Simulation summary

Crystal, Symmetry, System, Functional, Remark, Result
"acetylacetone (enol) adsorbed on hydroxylated anatase TiO2(001), with 4.7 terminal OH per nm²", -, "coverage 0.78 per nm², intact", rev-vdW-DF2//r2SCAN+rVV10, not checked against measurements; the real surface's reconstruction is left out, "adsorption energy, negative when adsorption is favourable -0.80 eV"
iridium, "Fm3̄m, No. 225", "C_i-O_Ir defect pair (O off-center), 108-atom host supercell, solutes separated by 1.30 Å, no host atom adjacent to both, 4 iridium atoms around C and 8 around O", r2SCAN, -, V_rel(pair) − ΣV_rel(isolated defects) -6.2 Å^3; max. displacement of a matrix atom 0.07 Å; partial charge on carbon from Bader analysis 0.38 e; shortest C-Ir interatomic distance 2.13 Å; partial charge on oxygen from Bader analysis -1.10 e; shortest O-Ir interatomic distance 2.52 Å
m-ZrO₂(1̄11) hydroxylated with 4.5 bridging OH nm⁻², -, "reaction [C4H9S]* + Ru(tmm)(CO)3 → [C4H9S]Ru(tmm)(CO)2* + CO (Ru(tmm)(CO)3 = tricarbonyl(trimethylenemethane)ruthenium) at a full inhibitor layer of butanethiol (bound by BuSH + OH* → C4H9S* + H2O; 3.0 per nm²), supercell area 1.33 nm², p_gas = 10 Pa", transition-state theory on r2SCAN+rVV10, not checked against measurements; an unconfirmed saddle; with estimated vibrations, "log10 of the net rate per site in s⁻¹ at 150 °C, for this reaction in the absence of competing ones -12.4; log10 of the net rate per site in s⁻¹ at 250 °C, for this reaction in the absence of competing ones -10.2; log10 of the net rate per site in s⁻¹ at 350 °C, for this reaction in the absence of competing ones -8.6"
monolayer h-BN, -, "reaction HfCl4 → HfCl3* + Cl* (dissociative adsorption), periodic cell with a 1.35 nm² cross section", RPBE//r2SCAN+rVV10, r2SCAN+rVV10 missed its lab check on barriers; the saddle may be that of another motion, forward barrier from the adsorbed state 3.26 eV; ΔE‡ relative to separated reactants 3.52 eV; barrier ΔE‡ to the back reaction 0.19 eV; overall barrier E_b (biggest climb from any state to a downstream state in the energy diagram) 3.52 eV
vitreous Si₄O₅N₂, -, "reaction Si-N + HF → Si-F + H-N of one molecule with one Si-N bond, one scissile bond (1.84 Å) chosen for a low-lying product state, attacked Si centre bound to 3 O and 1 N, leaving-group N bound to 3 Si at 110° and 142° to the scissile bond", rev-vdW-DF2 on r2SCAN+rVV10 geometries, the same calculation in r2SCAN+rVV10 missed its lab check on reaction energies; a learned potential made the glass, "ΔE_rxn (vs. free molecule + empty glass, negative = favourable) -2.33 eV"
RP Sr₂HfO₄, -, "pseudomorphic (001) layer, in-plane strain ε_xx = ε_yy = 0%, P42/ncm, indexed on the ideal RP cell with b ≥ a", PBEsol on r2SCAN+rVV10 geometries, not checked against measurements, mean Born dynamical charge of strontium in the a direction 2.36 e; ⟨Z*_bb⟩ of Sr 2.36 e; site-averaged BEC of Sr along c 2.63 e; mean Born dynamical charge of hafnium in the a direction 5.66 e; ⟨Z*_bb⟩ of Hf 5.66 e; site-averaged BEC of Hf along c 4.93 e
aqueous oxidation of the Ge-H bond of GeH(GeH3)2-H (a cluster model of germanium) by peracetic acid with HF, -, "3 additional explicit water molecules, 1 M preassociated etchant, single-step oxidation", PBE0-D3(BJ)/SMD//B3LYP-D4, this method missed its lab check, Gibbs free energy of association of the separated reactants into the reactant complex at 25 °C 19.1 kJ/mol; G(TS) − G(separated reactants) at 25 °C for forming Ge-O and H-O while breaking Ge-H and O-O 91.7 kJ/mol; Gibbs free energy of the product complex relative to the separated reactants at 25 °C -344.4 kJ/mol
clean (110) InP, -, "reaction P2(g) → P2* (adsorption of a growth species), periodic cell with a 1.47 nm² cross section", rev-vdW-DF2//r2SCAN+rVV10, not checked against measurements, adsorption energy (negative if bound) -1.05 eV